Computed values

crystal, system, method, remark, ¹⁷O C_Q [MHz], ηQ
amorphous In-Ga-Zn oxide (In:Ga:Zn = 3:2:1), "O atom (neighbours In at 2.08 Å (which has 4 O), In at 2.10 Å (6 O), In at 2.11 Å (5 O), In at 2.23 Å (6 O); 2.82 Å from the defect) at an O vacancy (charge +2; the missing O was bonded to 4 In; nearest metals In at 2.4 Å, In at 2.6 Å, In at 2.6 Å, In at 2.7 Å and Ga at 3.8 Å)", r2SCAN, such values missed their lab check; a learned potential made the glass, 2.04, 0.69